dissociation of adsorbed CH3OH into adsorbed CH2OH and H on (CH3)3CN-precovered Mo(110) (2.9 (CH3)3CN per nm²), 1.75 nm² surface supercell
functional: harmonic transition-state theory on rev-vdW-DF2
remark: this method missed its lab check on clean surfaces' barriers
log10(k_f/s⁻¹) at 200 °C: 5.1
log10(k_f/s⁻¹) at 300 °C: 6.3
log10(k_f/s⁻¹) at 400 °C: 7.2
lg(k_rev/s⁻¹) at 300 °C, site-normalised, unit coverages: -0.3
log10 of the reactive sticking probability at 300 °C, assuming no blocking by the layer: -6.5

elementary step AlH(CH3)I* → AlHI* + CH3* over Al/Cu-terminated η2-CuAl(001) with lattice axes ordered b < c < a
functional: harmonic transition-state theory on r²SCAN+rVV10//rev-vdW-DF2
remark: the same calculation in rev-vdW-DF2 missed its lab check on barriers
log10(k_f/s⁻¹) at 200 °C: 2.6
log10(k_f/s⁻¹) at 300 °C: 4.3
log10(k_f/s⁻¹) at 400 °C: 5.5
lg(k_rev/s⁻¹) at 300 °C, site-normalised, unit coverages: 5.7
log10 of the reactive sticking probability at 300 °C: 0.0

reaction Al(iPr-amd)(C2H5)* → Al(iPr-amd)* + C2H5* on Al-terminated Ni2Al3(10-11), iPr-amd: N,N'-diisopropylacetamidinate
functional: harmonic transition-state theory on rev-vdW-DF2
remark: this method missed its lab check on barriers; the barrier may be far too high, as the top wasn't joined to the reactant; no saddle, as the path falls straight to the products
log10(k_f/s⁻¹) at 200 °C: 5.1
log10(k_f/s⁻¹) at 300 °C: 7.0
log10(k_f/s⁻¹) at 400 °C: 8.3
lg(k_rev/s⁻¹) at 300 °C, site-normalised, unit coverages: 7.9

reaction Cu(hfac)(cod)* → Cu(cyclo[CH2CH2CHCHCH2CHCHCH])(hfac)* + H* on Al-terminated θ-CuAl2(001) precovered with 13.7 H per nm², 1.83 nm² cell, cod: 1,5-cyclooctadiene, hfac: hexafluoroacetylacetonate
functional: harmonic transition-state theory on r²SCAN+rVV10//rev-vdW-DF2
remark: the same calculation in rev-vdW-DF2 missed its lab check on clean surfaces' barriers; the surface itself rearranges; the layer rearranges into a higher form than its reference, and a lower one may exist; an adsorbed state may be short-lived; it may split as it lands; may include a further rebuilding of the surface; may be too fast, as any rise to the separated fragments isn't counted
log10(k_f/s⁻¹) at 200 °C: -7.6
log10(k_f/s⁻¹) at 300 °C: -4.0
log10(k_f/s⁻¹) at 400 °C: -1.4

reaction Ru(tmm)(CO)3* → Ru(CH2C(CH)CH2)(CO)3* + H* on Ru(0001) precovered with 7.5 CO per nm², 1.59 nm² cell, tmm: trimethylenemethane
functional: harmonic transition-state theory on RPBE//rev-vdW-DF2
remark: may be too fast, as any rise to the separated fragments isn't counted; the reactant is unbound in this method, so this means little
log10(k_f/s⁻¹) at 200 °C: 9.1
log10(k_f/s⁻¹) at 300 °C: 9.8
log10(k_f/s⁻¹) at 400 °C: 10.4

Al(C2H5)3* → Al(C2H5)2* + C2H5* on Al/Co-terminated CoAl(110) with 17.6 Co/nm² preadsorbed, 0.91 nm² surface supercell
functional: harmonic transition-state theory on rev-vdW-DF2
remark: this method missed its lab check on clean surfaces' barriers; an adsorbed state may be short-lived; it may split as it lands; the barrier may be far too high, as the path may not begin at the reactant's lowest pose; the barrier may be far too high, as the top wasn't joined to the reactant; the barrier may be too low, as DFT didn't follow the whole path; no saddle, as the path falls straight to the products; may be too fast, as any rise to the separated fragments isn't counted
log10(k_f/s⁻¹) at 200 °C: 3.5
log10(k_f/s⁻¹) at 300 °C: 4.8
log10(k_f/s⁻¹) at 400 °C: 5.8

the reaction cyclo[C(CH2)CCHCHCH]* → cyclo[CCCHCHCH]* + CH2* on Si-terminated ZrSi2(021) (axes c < a < b)
functional: harmonic transition-state theory on optB88-vdW//rev-vdW-DF2
remark: the same calculation in rev-vdW-DF2 missed its lab check on barriers; the barrier may be far too high, as the path may not begin at the reactant's lowest pose
log10(k_f/s⁻¹) at 200 °C: -0.5
log10(k_f/s⁻¹) at 300 °C: 2.0
log10(k_f/s⁻¹) at 400 °C: 3.8
lg(k_rev/s⁻¹) at 300 °C, site-normalised, unit coverages: 1.5

the reaction Co(CH3CH(CH2)NC(CH3)NCH(CH3)CH3)* → Co* + CH3CH(CH2)NC(CH3)NCH(CH3)CH3* on Co/Si-terminated CoSi(100) precovered with 15.4 Si per nm², 1.56 nm² cell
functional: harmonic transition-state theory on rev-vdW-DF2
remark: this method missed its lab check on clean surfaces' barriers; the surface itself rearranges; the layer rearranges into a higher form than its reference, and a lower one may exist; the layer is metastable
log10(k_f/s⁻¹) at 200 °C: 1.8
log10(k_f/s⁻¹) at 300 °C: 3.7
log10(k_f/s⁻¹) at 400 °C: 5.0

the reaction Pt(MeCp)(CH2)(CH3)2* → Pt(MeCp)(CH3)2* + CH2* on Si-terminated PtSi(011) (axes b < a < c)
functional: harmonic transition-state theory on optB88-vdW//rev-vdW-DF2
remark: the same calculation in rev-vdW-DF2 missed its lab check on barriers
log10(k_f/s⁻¹) at 200 °C: 7.0
log10(k_f/s⁻¹) at 300 °C: 8.1
log10(k_f/s⁻¹) at 400 °C: 8.8
lg(k_rev/s⁻¹) at 300 °C, site-normalised, unit coverages: 6.3

reaction Rh(C2H4)2(acac)* → Rh(C2H4)(acac)* + C2H4* on Rh(111) precovered with 5.1 C2H5 per nm², 1.57 nm² cell, acac: acetylacetonate
functional: harmonic transition-state theory on RPBE//rev-vdW-DF2
remark: the barrier may be too high, as the path starts above the reactants' lowest state; no saddle, and the path may rise further; may be too fast, as any rise to the separated fragments isn't counted; the reactant is unbound in this method, so this means little
log10(k_f/s⁻¹) at 200 °C: -15.4
log10(k_f/s⁻¹) at 300 °C: -10.6
log10(k_f/s⁻¹) at 400 °C: -7.2

the reaction SiBrCH3* → CH3* + SiBr* on Si/Ti-terminated C54-TiSi2(131) (axes a < b < c)
functional: harmonic transition-state theory on rev-vdW-DF2
remark: this method missed its lab check on barriers; the saddle has no imaginary mode on a rigid slab; the barrier may be too low, as DFT didn't follow the whole path
log10(k_f/s⁻¹) at 200 °C: -0.4
log10(k_f/s⁻¹) at 300 °C: 1.9
log10(k_f/s⁻¹) at 400 °C: 3.5
lg(k_rev/s⁻¹) at 300 °C, site-normalised, unit coverages: 6.6

the reaction CH3CCH3* → CH3CCH2* + H* on Mo/Si-terminated tetragonal MoSi2(110)
functional: harmonic transition-state theory on optB88-vdW//rev-vdW-DF2
remark: the same calculation in rev-vdW-DF2 missed its lab check on barriers
log10(k_f/s⁻¹) at 200 °C: 6.6
log10(k_f/s⁻¹) at 300 °C: 7.7
log10(k_f/s⁻¹) at 400 °C: 8.5
lg(k_rev/s⁻¹) at 300 °C, site-normalised, unit coverages: 7.2

the reaction Ni(CH2CHCH2)(Cp)* → Ni(CH2CHCH)(Cp)* + H* on Ni/Si-terminated NiSi(111) precovered with 2.6 H per nm², 1.16 nm² cell
functional: harmonic transition-state theory on optB88-vdW//rev-vdW-DF2
remark: the same calculation in rev-vdW-DF2 missed its lab check on clean surfaces' barriers; the layer rearranges into a higher form than its reference, and a lower one may exist; the surface itself rearranges; may be too fast, as any rise to the separated fragments isn't counted
log10(k_f/s⁻¹) at 200 °C: 0.3
log10(k_f/s⁻¹) at 300 °C: 2.5
log10(k_f/s⁻¹) at 400 °C: 4.0

the reaction CH3C(O)O* + O* → CH2C(O)O* + OH* on Ir(100)
functional: harmonic transition-state theory on optB88-vdW//rev-vdW-DF2
remark: the same calculation in rev-vdW-DF2 missed its lab check on barriers; the barrier may be too low, as DFT didn't follow the whole path; a lower minimum lies just before the saddle
common logarithm of the rate constant of the forward reaction in s⁻¹ per site, at 200 °C and unit coverages: -0.2
common logarithm of the rate constant of the forward reaction in s⁻¹ per site, at 300 °C and unit coverages: 1.8
common logarithm of the rate constant of the forward reaction in s⁻¹ per site, at 400 °C and unit coverages: 3.2

elementary step RuCl(CO)3* + AlH3Cl* → RuHCl(CO)3* + AlH2Cl* on Al/Ru-terminated RuAl(110)
functional: harmonic transition-state theory on RPBE//rev-vdW-DF2
remark: further bonds break past the saddle
common logarithm of the rate constant of the forward reaction in s⁻¹ per site, at 200 °C and unit coverages: 8.6
common logarithm of the rate constant of the forward reaction in s⁻¹ per site, at 300 °C and unit coverages: 9.5
common logarithm of the rate constant of the forward reaction in s⁻¹ per site, at 400 °C and unit coverages: 10.2
lg(k_rev/s⁻¹) at 300 °C, site-normalised, unit coverages: 5.0

H-transfer step from adsorbed CH3NH2 to the Pt(111) surface, CH3NH2* → CH2NH2* + H*
functional: harmonic transition-state theory on rev-vdW-DF2
remark: this method missed its lab check on barriers
log10(k_f/s⁻¹) at 200 °C: 2.4
log10(k_f/s⁻¹) at 300 °C: 4.1
log10(k_f/s⁻¹) at 400 °C: 5.3
lg(k_rev/s⁻¹) at 300 °C, site-normalised, unit coverages: 3.2
log10 of the reactive sticking probability at 300 °C: -0.8

reaction Ti(HCl)(NH2)CpCl* → Ti(NH2)CpCl* + HCl* on N/Ti-terminated TiN(100)
functional: harmonic transition-state theory on optB88-vdW//rev-vdW-DF2
remark: the same calculation in rev-vdW-DF2 missed its lab check on barriers; close to its periodic image, so may depend on the cell's size; a reactant or product has no intact minimum
log10(k_f/s⁻¹) at 200 °C: 11.5
log10(k_f/s⁻¹) at 300 °C: 11.8
log10(k_f/s⁻¹) at 400 °C: 12.0

reaction Si3H8* → SiH3SiH2* + SiH3* on Si-terminated tetragonal WSi2(112) precovered with 4.8 CH3 per nm², 1.24 nm² surface supercell
functional: harmonic transition-state theory on rev-vdW-DF2
remark: this method missed its lab check on clean surfaces' barriers; the barrier may be too high, as the path starts above the reactants' lowest state; the layer rearranges into a higher form than its reference, and a lower one may exist; DFT didn't follow the whole path
log10(k_f/s⁻¹) at 200 °C: -6.0
log10(k_f/s⁻¹) at 300 °C: -2.9
log10(k_f/s⁻¹) at 400 °C: -0.8
log10 of the reactive sticking probability at 300 °C, assuming no blocking by the layer: -17.0

the reaction Ti(CH2)(CH3)Cp2* → Ti(CH3)Cp2* + CH2* on Si-terminated TiSi(210) (axes b < c < a)
functional: harmonic transition-state theory on RPBE//rev-vdW-DF2
log10(k_f/s⁻¹) at 200 °C: 5.1
log10(k_f/s⁻¹) at 300 °C: 6.5
log10(k_f/s⁻¹) at 400 °C: 7.5
lg(k_rev/s⁻¹) at 300 °C, site-normalised, unit coverages: 4.9

CH3CH(CH3)NC(CH)NCH(CH3)CH3* → CH3CH(CH3)NC(C)NCH(CH3)CH3* + H* on Co/Si-terminated CoSi2(110)
functional: harmonic transition-state theory on optB88-vdW//rev-vdW-DF2
remark: the same calculation in rev-vdW-DF2 missed its lab check on barriers
log10(k_f/s⁻¹) at 200 °C: 9.6
log10(k_f/s⁻¹) at 300 °C: 10.2
log10(k_f/s⁻¹) at 400 °C: 10.7
lg(k_rev/s⁻¹) at 300 °C, site-normalised, unit coverages: 9.5

the reaction AlCpCl2* → AlCpCl* + Cl* on Al/Ir-terminated IrAl(110)
functional: harmonic transition-state theory on RPBE//rev-vdW-DF2
remark: an adsorbate's ring lies on the surface, and has nearly left its metal; the saddle has no imaginary mode on a rigid slab
log10(k_f/s⁻¹) at 200 °C: 7.8
log10(k_f/s⁻¹) at 300 °C: 8.6
log10(k_f/s⁻¹) at 400 °C: 9.2
lg(k_rev/s⁻¹) at 300 °C, site-normalised, unit coverages: 8.0

bond cleavage in Al(CH3)2Cl* yielding Al(CH3)2* and Cl* on the Al/Ni-terminated (110) facet of NiAl decorated with Ni adatoms at 22.4 nm⁻², 0.94 nm² surface supercell
functional: harmonic transition-state theory on optB88-vdW//rev-vdW-DF2
remark: the same calculation in rev-vdW-DF2 missed its lab check on clean surfaces' barriers; the surface itself rearranges; the program warned about an electronic state; the layer rearranges into a higher form than its reference, and a lower one may exist
log10(k_f/s⁻¹) at 200 °C: 7.8
log10(k_f/s⁻¹) at 300 °C: 8.7
log10(k_f/s⁻¹) at 400 °C: 9.4

reaction ZrCp2Cl* + Al(CH3)3Cl* → Zr(CH3)Cp2Cl* + Al(CH3)2Cl* on Al-terminated D023-ZrAl3(110)
functional: harmonic transition-state theory on rev-vdW-DF2
remark: this method missed its lab check on barriers; a lower minimum lies just before the saddle; only an estimate, as no saddle converged
common logarithm of the rate constant of the forward reaction in s⁻¹ per site, at 200 °C and unit coverages: 0.0
common logarithm of the rate constant of the forward reaction in s⁻¹ per site, at 300 °C and unit coverages: 2.2
common logarithm of the rate constant of the forward reaction in s⁻¹ per site, at 400 °C and unit coverages: 3.7

surface reaction HI(ads) → H(ads) + I(ads) on Si/Ti-terminated Ti5Si3(0001)
functional: harmonic transition-state theory on RPBE//rev-vdW-DF2
remark: the program warned about an electronic state; the saddle is mainly another motion than the bond's breaking
log10(k_f/s⁻¹) at 200 °C: 12.1
log10(k_f/s⁻¹) at 300 °C: 12.2
log10(k_f/s⁻¹) at 400 °C: 12.3
lg(k_rev/s⁻¹) at 300 °C, site-normalised, unit coverages: -15.7
log10 of the reactive sticking probability at 300 °C: -1.0